Calculated properties

crystal & symmetry & system & functional & valence band maximum below the vacuum level [eV] & measured \\
\hline
BiSbTe3 & - & 2D form & PBE & 5.1 & - \\
Sb2S3 & - & 2D form & PBEsol & 6.1 & - \\
MgZnO2 & P3m1 & (11-20) surface, 9.8 Å film & PBEsol & 5.7 & - \\
zinc-blende SiGe & F-43m & (110) surface, 6.0 Å film, hydrogen-capped & WC & 4.7 & - \\
ordered Mg0.5Zn0.5Br2 & C2/m & 2D form, 1-layer slab & HSE06@PBE & 8.0 & - \\
ordered Ge0.5Si0.5O2(010) surface & Pmn21 & 8.7 Å thick & HSE06@PBE & 9.8 & - \\
SnO & Pmn21 & 2D form, 1-layer slab & PBE+D3(BJ) & 5.4 & SnO (P4/nmm): ionisation energy 4.65 eV (film, p-type, measured in air, photoelectron spectroscopy in air) \\
SnSi3 & R3m & (11-20) surface, 8.1 Å film, hydrogen-capped & HSE06@PBE & 5.0 & - \\